a-Ga2O3 containing one V_O (180-atom supercell, sample 1) was studied in HSE06 (relaxed in HSE06) + transition-state theory with r2SCAN prefactors (remark: a learned potential made the glass; not checked against measurements), where its common logarithm of the defect's diffusion coefficient in cm² s⁻¹, charge state +2, 100 °C equals -28.1, its common logarithm of the defect's diffusion coefficient in cm² s⁻¹, charge state +2, 200 °C equals -22.2, its common logarithm of the defect's diffusion coefficient in cm² s⁻¹, charge state +2, 300 °C equals -18.4 and its common logarithm of the defect's diffusion coefficient in cm² s⁻¹, charge state +2, 400 °C equals -15.7.
2H-phase WS2 (P63/mmc) with 3.12% Nb-for-W substitution (dopant concentration 5.7×10²⁰ cm⁻³) (bulk layered host at its undoped r2SCAN+rVV10 lattice constants, regularly spaced neutral dopants, without spin-orbit effects) was studied in LAK on r2SCAN+rVV10 geometries (remark: not checked against measurements), where its Fermi energy below the valence band edge for jellium doping of the pure host to the same hole density equals 0.368 eV.
Within r2SCAN+rVV10, the reaction Si-H + NH3 → Si-NH2 + H2 of one molecule with one Si-H bond in hydrogenated amorphous silicon carbonitride (SiCN:H) with 21% H (modelled as Si46N32C26H28) (at one 1.49 Å bond picked for a low transition state, with the attacked Si bonded to 1 H and 3 N, and the leaving H to 1 Si) (remark: not checked against measurements; the glass is a bond-switching model; this glass's gap and easiest reactions may be those of defects) is found to have an E(pre-reaction complex) − E(empty glass) − E(free molecule) of -0.52 eV.
Within LAK on r2SCAN geometries, an O atom (bonded to 1 Ga and 3 Zn at 1.95 to 2.02 Å) in amorphous phase of InGaZnO4 (3 K/ps quench) (defect-free, melt-quenched sample 4) (remark: such values missed their lab check; a learned potential made the glass; the sign means little, as η is near 1) is found to have a ¹⁷O quadrupolar coupling constant C_Q of -2.09 MHz.